Computed values

Crystal; Symmetry; System; Theory; Remark; Result
β-Ga2O3; -; sulfur–vacancy complex (S_O–V_O), 3-fold Ga-coordinated O site (mean distance 1.91 Å) and 4-fold Ga-coordinated O site (mean distance 2.01 Å), total magnetic moment 1 μB for q = +3 and 0 μB for q = +2; r2SCAN meta-GGA; "one charge is never the lowest (negative U); the same atoms are lower as another defect; the pair isn't bound at some charges; one charge would lose its carrier to a band; this method missed its lab check"; "trap level Et − Ev (3+/2+) -0.27 eV; trap depth Ec − Et (3+/2+) 3.30 eV"
α-cristobalite SiO2(101) slab bearing 4.9 single silanols (≡Si-OH) per square nanometer of surface; -; "band of the O-H stretch of weakly hydrogen-bonded OH bonded to Si (the higher in wavenumber of 2 such; 2 modes per cell) at the reacting site before the step O-SiMe3* + AlCl3 → O-AlCl2* + SiMe3Cl (earlier: SiMe3(NMe2) binds at O-H and loses NMe2 as HNMe2), supercell cross-section 1.6 nm²"; DFT (PBEsol); "not checked against measurements; rough, from few k-points"; per-cell infrared absorption intensity summed over x and y in the surface plane 920 km/mol
B4 ZnO; -; vanadium substituting for zinc, charge +1, spin 1, about C3v symmetry, nucleus: O with 1 V at 1.92 Å and 3 Zn at 2.02 Å, 1.92 Å from the atom with the most spin; r2SCAN on HSE06 geometries; in a test radical the isotropic part was over 25% off the all-electron value; "isotropic hyperfine interaction with the oxygen-17 nucleus -0.34 MHz; A_dip(¹⁷O) (A∥ = A_iso + 2A_dip) 2.03 MHz"
amorphous In-Zn mixed oxide with a molar In-to-Zn ratio of 2:1; -; "O atom (bonded to 2 In and 2 Zn; 3.08 Å from the defect) at an O vacancy holding one H (charge -1; as H on metal; the missing O was bonded to 3 In and 1 Zn; nearest metals In at 1.8 Å, In at 2.3 Å, Zn at 2.7 Å, In at 3.7 Å and In at 3.8 Å)"; HSE06 on r2SCAN geometries; "such values missed their lab check; a learned potential made the glass; it may ionize in a larger cell; metals trap two of the electrons, and in HSE06 such forms are almost never as stable as charge +1"; nuclear quadrupole coupling constant C_Q of ¹⁷O 3.83 MHz
monoclinic HfO2; P21/c; In on Hf's site next to In on Hf's site, charge -1, spin 1/2, about C1 symmetry, nucleus: Hf with 7 O at 2.04 to 2.22 Å, 2.12 Å from the atom with the most spin; r2SCAN on HSE06 geometries; this charge is never the stable one; local spin population from Voronoi analysis -0.014 electrons
amorphous In-Zn mixed oxide with a molar In-to-Zn ratio of 1:1; -; "O atom (bonded to 4 Zn; 2.86 Å from the defect) at interstitial H (charge -1; as H on metal; nearest metals Zn at 1.6 Å, In at 2.0 Å, Zn at 2.4 Å, Zn at 2.7 Å and Zn at 3.1 Å)"; HSE06 on r2SCAN geometries; "such values missed their lab check; a learned potential made the glass; usually not the lowest form at this charge; includes a lasting rearrangement of the glass"; nuclear quadrupole coupling constant C_Q of ¹⁷O 2.36 MHz
aqueous SiF3-N(CH3)2 + HF2⁻ reaction (Si–N cleavage, SiCN cluster model); -; with 3 extra explicit water molecules and 1 M etchant, via an associative route; ωB97M-V/SMD//B3LYP-D4; this method missed its lab check; "electronic energy change on forming the reactant complex from the isolated reactants -20.2 kJ/mol; TS1 electronic energy relative to infinitely separated reactants (Si-F bond forming, H transferring) -20.9 kJ/mol; electronic energy of INT1 (adduct) relative to the isolated reactants -76.1 kJ/mol; electronic energy of the second transition state (2 hydrogen transfers) with respect to the isolated reactants -62.2 kJ/mol; Eel(INT2, adduct) − Eel(separated reactants) -128.9 kJ/mol; electronic energy at the third saddle point (forming Si···F bond) with the separated reactants taken as zero -114.6 kJ/mol"
reaction Hf(MeCp)2(CH3)* → Hf(MeCp)(CH3)* + (MeCp)* on Si-terminated HfSi(210) (axes b < c < a); -; -; RPBE//rev-vdW-DF2; this method puts whole depositions too far uphill; reaction energy at infinite separation of the adsorbed species -0.84 eV
rearranged form of amorphous Si3N4 with F and NH; -; one impact of a neutral 25 eV He atom, incident along the normal, on a line that passes 1.77 Å from H 0.7 Å above the top and 1.30 Å from N at the top, slab at 0 K; r2SCAN molecular dynamics; "one trajectory, not a mean; a learned potential made the glass"; "kinetic energy of the remaining atoms at the end of the simulation (132 fs) 5.27 eV; net potential energy gained by the end of the 132 fs simulation 4.74 eV; dissipated energy E_diss from damping that mimics the surrounding solid (end of run, 132 fs) 1.39 eV"
GaAs(110) slab, initially bare, with Br surface coverage of 8.9 atoms per square nanometre; -; removal of one surface atom as AsBr3(g), 1.35 nm^2 surface supercell; r2SCAN+rVV10; "not checked against measurements; a rebuilt layer, which a real surface needn't reach; an upper bound"; ΔE_rem (minimum over sites found, any ligands supplied by the surface) 3.53 eV
polar orthorhombic (Pca21) Hf0.5Zr0.5O2 with Gd on 12.5% of the cation sites and compensating vacancies on 3.12% of the O sites; -; clamped to the polar phase's (111) plane at 0% biaxial strain, in its own lowest orientation, one quasi-random Hf14Zr14Gd4O62 cell; DFT (PBEsol); not checked against measurements; "min(apc, bpc, cpc) 5.088 Å; median of the three pseudocubic lattice parameters 5.136 Å; long-axis lattice parameter of the pseudocubic cell 5.251 Å"
octafluorocyclobutane adsorbed on Si(100)-(2×1), with one NH2 and one H on each dimer, and every NH2 on the same side of the row; -; coverage 0.85 per nm², intact; r2SCAN+rVV10; not checked against measurements; adsorption energy (negative if bound) -0.35 eV
SrF2(111); -; reaction Sr* + 2 F* + 2 Ga(NMe2)3(g) → Sr vacancy + Sr(NMe2)2(g) + 2 GaF(NMe2)2(g) at a top Sr atom (originally bonded to 7 F), 1.29 nm^2 surface supercell; RPBE//r2SCAN+rVV10; r2SCAN+rVV10 missed its lab check on which materials etch; overall ΔE per removed atom 6.63 eV
amorphous In-Ga-Zn oxide (In:Ga:Zn = 2:1:3); -; "In atom (bonded to 6 O; 3.94 Å from the defect) at an O vacancy holding two H (charge +2; as one H on metal and a hydroxyl; the missing O was bonded to 1 Ga and 3 Zn; nearest metals Zn at 1.9 Å, Zn at 2.0 Å, Zn at 2.3 Å, Ga at 3.1 Å and Zn at 3.4 Å)"; LAK on r2SCAN geometries; "such values missed their lab check, which had only other elements; a learned potential made the glass"; ¹¹⁵In quadrupolar coupling constant C_Q 140 MHz
interstitially incorporated C close to where the SiO2 film meets the 4H-SiC(11-20) substrate; -; host: amorphous SiO2, depth from interface 2: 2.5 Å, coordination at charge +2: 2 O + 1 Si, at charge -2: 2 O + 1 Si; TASK; "one site in one model; includes a wider rearrangement of the stack; the defect moves or rebonds away from this site; the same calculation in HSE06 missed its lab check"; ε(+1/0) − E_VBM, 4H-SiC 0.73 eV
reaction cyclo[CCHCHCHCHCH]* → cyclo[CCCHCHCHCH]* + H* on Ru/Si-terminated CsCl-type RuSi(110) precovered with 12.3 Si per nm²; -; cell cross-section 0.97 nm^2; RPBE//rev-vdW-DF2; "the barrier may be too high, as the path starts above the reactants' lowest state; the surface itself rearranges"; "Ea,rev (from separately adsorbed products) 1.25 eV; transition-state energy relative to that on the clean surface, both referenced to the gas phase -0.25 eV"